With PET-OMat-S (machine-learned potential), we obtain for Na2 Pt1 (10-10) (space group P6$_3$/mmc) (film thickness 8.5 Å) a surface energy of 0.38 J/m2. Calculations on Co2 Si2 Zr1 (100) (space group I4/mmm) (film thickness 3.7 Å) with DFT (PBEsol) yield a surface energy of 2.65 J/m2. With DFT (PBE), we obtain for Cd1 Pb1 Se1 Te1 (11-20) (space group R3m) (film thickness 4.4 Å) a surface energy of 0.10 J/m2. With WC, we obtain for Al1 As1 In1 P1 (11-20) (space group P3m1) (film thickness 8.2 Å) (remark: doubtful: it includes the strain energy of another functional's geometry) a surface energy of 0.64 J/m2. With DFT-LDA, we obtain for Pb4 S3 Se1 (10-10) (space group R-3m) (film thickness 6.2 Å) (remark: doubtful: it includes the strain energy of another functional's geometry) a surface energy of 0.55 J/m2. Calculations on C1 Hf1 N1 Zr1 (11-20) (space group R3m) (film thickness 4.9 Å) with MACE-MPA-0 (machine-learned potential) yield a surface energy of 3.00 J/m2. With DFT (PBEsol), we obtain for Al1 In1 O3 (11-20) (space group R3c) (film thickness 7.7 Å) a surface energy of 1.39 J/m2. With DFT-LDA, we obtain for a (111) slab of YB$_6$ (yttrium hexaboride) (space group Pm-3m) (film thickness 11.7 Å) a surface energy of 1.70 J/m2. Calculations on a (110) slab of Li$_2$O (lithium oxide) (space group Fm-3m) (film thickness 11.5 Å) with DFT (PBE) yield a surface energy of 0.93 J/m2. Calculations on the (110) surface of LiCdPtSn (space group F-43m) (6.9 Å film) with PET-OMAD-S (machine-learned potential) yield a surface energy of 0.79 J/m2. Calculations on a (10-10) slab of AlN (aluminum nitride) (film thickness 10.8 Å) with PET-OMAD-S (machine-learned potential) yield a surface energy of 2.25 J/m2. With DFT (PBEsol), we obtain for the (100) surface of alpha-PbO2-type SnO2 (space group Pbcn) (9.5 Å film) a surface energy of 1.72 J/m2.